Computed values

| formula | space group | system | measured | functional | remark | result |
|---|---|---|---|---|---|---|
| MgPa₂O₆ | P-3m1, no. 164 | - | - | HSE06 | - | cell volume per atom 12.4 Å3/atom |
| Li₅NbO₅ | C2/m, no. 12 | - | - | r2SCAN | - | formation enthalpy -2.46 eV/atom |
| Mo5Ru3Al2 | P4/mmm | (111) surface | - | r2SCAN | - | γ_surf 2.79 J m-2 |
| KAl₃GeAs₂ | Ama2, no. 40 | - | - | HSE06 | - | computed lowest direct bandgap 0.75 eV; computed band gap with SOC 0.56 eV; ρ 3.21 g cm⁻³; decomposition energy ΔEd (compound minus competing phases) 64 meV/atom |
| ZrSnTe₃ | Pnma, no. 62 | (0 0 1)-oriented surface | - | r2SCAN | - | VBM depth below vacuum 4.84 eV |
| Li2Ta3S6 | P63/mcm | - | - | linear response in r2SCAN | - | electron-phonon interaction constant λ 0.43 |
| hexagonal antiperovskite Ba3SbN | P63/mmc | temperature: 600, bands: hse06, carriers: holes, doping: 19 | - | phonons at Γ and the response to a field (r2SCAN+rVV10) | - | ε_static as supplied to AMSET 32.5; effective polar phonon energy 24 meV |
| AlCr(BO₃)₂ | C2/m, no. 12 | (1 1 0)-oriented surface | - | r2SCAN | - | VBM depth below vacuum 6.23 eV |
| alpha-spodumene (LiAlSi₂O₆) | - | - | formation enthalpy = -3055 kJ/mol (α-spodumene) | r2SCAN | - | formation enthalpy -3.03 eV/atom |
| thallium(I) metaborate | R-3, no. 148 | - | - | r2SCAN+rVV10 | - | formation enthalpy -1.95 eV/atom |
| MgZn₂As₂ | P4₂/nmc, no. 137 | - | - | r2SCAN | - | phonon thermal conductivity κph in the direction where it is highest, from the Boltzmann equation with r2SCAN at 300 K 1.80 W/(m K); κL (avg., isotopically pure, 300 K, r2SCAN-BTE) 1.77 W/(m K); four-phonon scattering fraction for heat-carrying modes at 300 K from the Boltzmann transport equation with r2SCAN 10.9 %; phonon mean free path at 50% cumulative lattice thermal conductivity at 300 K (BTE, r2SCAN) 28.7 nm; r2SCAN-BTE κl ∥ a at 300 K 1.80 W/(m K); κL along b at 300 K (r2SCAN, phonon BTE) 1.80 W/(m K) |
| InGa₂N₃ | Cmc2₁, no. 36 | temperature: 300 | - | r2SCAN+rVV10 | - | lattice thermal conductivity along the c axis at 300 K (BTE, r2SCAN) 76.68 W/(m K); κL enhancement of the isotopically pure crystal over natural abundance at 300 K in r2SCAN with van der Waals interactions 9.3 % |
| B8 baria | - | (11-24)-oriented surface | - | r2SCAN | - | γ_surf 0.53 J m-2 |
| Ti₅ZnB₄N | Pmmm, no. 47 | - | - | r2SCAN with the coupling to phonons | - | electronic heat capacity coefficient γel (r2SCAN functional) 11.76 mJ/(mol K²) |
| Ti₆Fe₇ | I4/mmm, no. 139 | - | - | r2SCAN | the magnetic order is undecided | energy of the lowest non-ferromagnetic order relative to the ferromagnetic state 0.0 meV per magnetic atom |
| GeNb₉O₉Cl₂₀F | P1, no. 1 | - | - | r2SCAN+D4 | - | formation enthalpy -2.05 eV/atom |